DFT results

Crystal	Case	Method	Remark	Log10 of the rate constant in s⁻¹ (200 °C)	Log10 of the rate constant in s⁻¹ (300 °C)	Log10 of the rate constant in s⁻¹ (400 °C)
outward diffusion of O at the Ru/Si-terminated CsCl-type RuSi(110) surface	1.4 O atoms/nm², from its most stable site up to 2.15 Å deep to that on the surface	rev-vdW-DF2 + harmonic transition-state theory	not checked against measurements	12.0	12.2	12.3
outward migration of hydrogen at Ru(10-10)	θ_H = 1.4 nm⁻², IS: lowest subsurface minimum at depth ≤ 2.15 Å, FS: lowest on-surface minimum, tunneling factor omitted	BEEF-vdW + harmonic transition-state theory on rescaled rev-vdW-DF2 geometries and vibrations	-	11.2	11.5	11.8